First-principles data

According to DD-RSH-CAM, a Ca_Ti center in anatase titanium dioxide (I41/amd) has a nearest-neighbour Ca–O distance, charge state -2 of 2.15 Å and a Ca off-site displacement, q = -2 of 0.00 Å.

At the PBE0-D3(BJ)/SMD//B3LYP-D4 with no outer waters level, the aqueous conversion of [TaO(C2HO4)(C2O4)(H2O)2] (pentagonal bipyramidal, singlet, ligand bound by 4 carboxyl O, protonated at carboxyl O) to [Ta(C2O4)2(OH)(H2O)2] (pentagonal bipyramidal, singlet, ligand bound by 4 carboxyl O) (balanced by liquid water; ligand, in any protonation state: oxalate) (remark: not checked against measurements) shows a standard Gibbs free energy change at 25 °C of -7.4 kJ/mol.

According to r2SCAN+rVV10, initially clean Ge(100)-p(2×2) with buckled dimers after adsorption of 9.4 Br atoms per nm² (1.28 nm² surface cell) (remark: a rebuilt layer, which a real surface needn't reach) has a total number of ruptured back bonds in the cell of 5.

At the optB88-vdW//rev-vdW-DF2 level, the reaction Ti(N(CH3)2)2Cl2* + AlCl2* → Ti(N(CH3)2)2Cl* + AlCl3* on Al-terminated Al3Ti(110) (remark: this method puts whole depositions too far uphill) shows an energy of reaction with all species adsorbed separately of -0.07 eV.

At the r2SCAN ΔSCF on r2SCAN+rVV10 geometries level, a C atom (bonded to O and 2 C) of intact adsorbed hexafluoroacetylacetone (enol) on a-HfO2 (6.7 OH/nm²) (surface coverage 0.84 nm⁻²) (remark: not checked against measurements; one small patch, and a learned potential made the glass; at best metastable, as a reacted form is lower; a bond of the surface opens) shows a C 1s binding energy shift relative to C bonded to O and 2 C in gas-phase Hhfac (heavy-atom neighbors at 1.23, 1.43 and 1.54 Å) of -2.59 eV, an initial-state part of the C 1s shift (relative to C bonded to O and 2 C in gaseous Hhfac, 1.23, 1.43 and 1.54 Å from its heavy neighbours) of -1.29 eV and a final-state (screening) part of the C 1s shift (relative to C bonded to O and 2 C in gaseous Hhfac, 1.23, 1.43 and 1.54 Å from its heavy neighbours) of -1.30 eV.

According to HSE06 on r2SCAN geometries, an O atom (neighbours Ga at 1.86 Å (which has 4 O), Zn at 1.96 Å (4 O), In at 2.15 Å (6 O); 2.49 Å from the defect) at an O vacancy (charge +2; the missing O was bonded to 1 Ga and 3 Zn; nearest metals Zn at 2.1 Å, Ga at 2.3 Å, Zn at 2.5 Å, Zn at 2.6 Å and Zn at 3.1 Å) in In-Ga-Zn oxide (amorphous, 1:3:6 metal atomic ratio) (remark: such values missed their lab check; a learned potential made the glass; includes a lasting rearrangement of the glass; the sign means little, as η is near 1) has a NQCC C_Q for ¹⁷O of 4.64 MHz and an EFG asymmetry parameter η of 0.94.

At the LAK on r2SCAN geometries level, a Ga atom (bonded to 4 O; 2.41 Å from the defect) at interstitial H (charge -1; as a hydroxyl; nearest metals Ga at 2.4 Å, Zn at 2.5 Å, In at 2.5 Å, Zn at 3.0 Å and In at 3.0 Å) in InGaZnO4 in a low-density amorphous state at 4.75 g/cm³ (remark: such values missed their lab check; a learned potential made the glass; it may ionize in a larger cell; metals trap two of the electrons, and in HSE06 such forms are almost never as stable as charge +1; the sign means little, as η is near 1) shows a ⁷¹Ga C_Q of -24.2 MHz.

According to PBEsol, randomly distributed Si_Pd substitutional defects in Pd2Si (palladium silicide) (P-62m) (concentration 9% on the palladium sublattice, 5.8 per 100 sites overall) (remark: many defects may have changed form on relaxing; a cell changed shape, which a film might not allow) has a d_min(Si–Si) of 2.32 Å, a closest Si···Pd contact of 2.33 Å and a d_min(Pd–Pd) of 2.71 Å.

At the ωB97M-V//ωB97X-D3(BJ) level, gaseous As(OH) (name: hydroxoarsenic) shows an As 4p component of the MO hosting the attached electron after geometry relaxation of the anion of 94 % and a root-mean-square radius of the excess electron's orbital at the optimized anion geometry of 1.8 Å.

At the PBEsol level, the band of the scissor of NH2 bonded to Hf and Si (mixed with the scissor of NH2 bonded to Si; 2 modes per cell) at the reacting site after the step N-H* + HfCl4 → N-HfCl3* + HCl on α-cristobalite SiO2(101) with 4.9 NH2 per nm² (1.6 nm² cell) (remark: not checked against measurements; one of several forms of this termination; the product may have lower forms) shows an infrared intensity per cell for polarization perpendicular to the surface of 18 km/mol.

At the rev-vdW-DF2 level, the band of the Si-Cl stretch of Cl bonded to Si (mixed with the motion of the slab's own bonds; 2 modes per cell) at the reacting site after the step SiH2Cl2(g) → SiH2Cl* + Cl* (at two bonded surface atoms (bare Si and bare Si)) on otherwise hydrogen-terminated Si(110) surface (cell area 1.3 nm²) (remark: the product may have lower forms) shows a harmonic freq. (intensity-weighted avg.) of 516 cm-1.

According to r2SCAN-D4//ωB97X-D3(BJ), the gas-phase dissociative ionization e⁻ + SiF3(StBu) → SiF3 + StBu⁺ (rearranged) + 2 e⁻ (remark: not checked against measurements) has a thermochemical reaction threshold ΔE(0 K) of 10.14 eV.

At the PBEsol on r2SCAN+rVV10 geometries level, a capacitor at V = 0 (film: wurtzite Al0.67Sc0.33N (0001), both electrodes: NbN (111) with N termination) (8 cation layers, ordered alloy whose minority cations form zigzag chains, rocksalt NbN pseudomorphic to the film, single ferroelectric domain, abrupt junctions) (remark: the same calculation in r2SCAN+rVV10 missed its lab check; the electrode is strained by up to 5.0%; an electrode reconstructed; includes any change in the interface's bonding) shows an electron barrier change ΔΦn upon polarization switching (away from the electrode minus toward it) of 0.12 eV.

According to rev-vdW-DF2, CH2OH(ads) → HCHO(ads) + H(ads) on RhAl(110) with mixed Al/Rh termination has a length of the breaking O-H bond in the transition state of 1.36 Å, a ν‡ (magnitude of the imaginary frequency, fixed slab) of 1074 cm-1, a Bader charge on the adsorbate in the transition state (net) of -0.69 e and a ΔE_ZPE‡ for the forward reaction of -0.19 eV.

At the scalar-relativistic Hartree-Fock level, an isolated system of one neutral calcium atom and one neutral technetium atom (lowest-energy state found, zero impact parameter, as a function of c.m. collision energy) (remark: not checked against measurements) shows a minimum internuclear distance at a collision energy of 3 eV of 2.177 Å, a minimum internuclear distance at a collision energy of 10 eV of 1.655 Å, a minimum internuclear distance at a collision energy of 30 eV of 1.345 Å, a minimum internuclear distance at a collision energy of 100 eV of 1.045 Å, a minimum internuclear distance at a collision energy of 300 eV of 0.809 Å and a minimum internuclear distance at a collision energy of 1000 eV of 0.575 Å.

At the r2SCAN+rVV10 level, the reaction O-H* + MoCl5 → O-MoCl4* + HCl on hydroxylated monoclinic ZrO2(-111), with 4.5 bridging OH per nm² (1.33 nm² cell) shows a Bader charge of the reacting O atom at the transition state of -1.14 e, a Bader charge of the reacting H atom at the transition state of 0.58 e, a Bader charge of the reacting Mo atom at the transition state of 2.25 e and a Bader charge of the reacting Cl atom at the transition state of -0.62 e.

At the LAK + Landauer transport level, the Σ83 (735)[11-2] symmetric tilt grain boundary in fcc Al (remark: the same calculation in r2SCAN missed its lab check) shows an area-normalized resistance of 0.420 fΩ m², an electron reflection coefficient R (mean) of 36.5 % and a Landauer G/A of 0.8692 ×10¹⁵ S/m².

According to HSE06, a W_Si center in 4H-silicon carbide (4H polytype, charge +1, spin 1/2, on the quasi-cubic site of Si, about Cs symmetry, nucleus: Si with 4 C at 1.87 to 1.91 Å, 3.06 Å from the atom with the most spin, mean of 2 alike) has a Voronoi spin population of the atom of 0.006 electrons, an atomic s spin population ρs (PAW sphere) of 0.002 electrons and a Np↑ − Np↓ in the atom's PAW sphere of 0.002 electrons.

At the HSE06//r2SCAN+rVV10 level, initially bare wurtzite ZnO(10-10) after replacing 8.9 O per nm² with S (1.34 nm² surface cell) (remark: a rebuilt layer, which a real surface needn't reach) shows a valence band maximum of the slab's upper half relative to vacuum of -6.86 eV and a local LUMO energy in the slab's upper half (vacuum level as zero) of -3.76 eV.

At the PBE0-D3(BJ)//ωB97X-D3(BJ) level, the gas-phase dissociative ionization e⁻ + Co(allyl)(CO) → Co(CO) + allyl⁺ + 2 e⁻ (remark: not checked against measurements) shows a thermochemical reaction threshold ΔE(0 K) of 10.87 eV.

According to harmonic transition-state theory on RPBE//rev-vdW-DF2, the reaction Ni(acac)2* → Ni(acac)* + acac* on Ni(111) (acac: acetylacetonate) (remark: close to its periodic image, so may depend on the cell's size; no saddle, and the path may rise further) has a log10 of the reverse reaction rate per site in s⁻¹ at unit coverages and 300 °C of 2.5 and a reactive sticking coefficient at 300 °C (log10) of -22.4.

According to r2SCAN+rVV10, one N2 molecule in amorphous-phase Ta2O5 (diffusion bottleneck of a single cell, in an Ta6O6 ring, centered 1.48 Å from the closest atom of the guest-free glass, closest contact d(N–O) = 2.38 Å) (remark: not checked against measurements; a learned potential made the glass; bonds of the glass change; a lower path may be missing) has an activation energy for permeation, from the gas phase to the top of the easiest path through the glass of 2.58 eV, a migration barrier from the lowest-energy site to the highest saddle point on the most favorable path through the glass of 2.47 eV and a zero-point energy correction to the permeation barrier of 0.07 eV.

At the HISS level, an O vacancy with two H inside, in amorphous InGaZnO (cation ratio In:Ga:Zn = 2:1:2) (averaged over sites) (remark: a learned potential made the glass; not checked against measurements) shows an energy of reaction per H for incorporation of H from H2 gas into the vacancy, q = 0 before and 0 after filling, EF at CBM (negative = exothermic) of 0.07 eV and an energy of reaction per H for incorporation of H from H2 gas into the vacancy, q = +2 before and 0 after filling, EF at CBM (negative = exothermic) of -0.19 eV.

At the RPBE on r2SCAN geometries level, Mo-site Sc at the energy barrier top for 1/2[1-11] shear on (110) in Mo (molybdenum) (Im-3m) (remark: not checked against measurements) shows a segregation energy at the site closest to the fault plane (negative = bound) of -0.203 eV.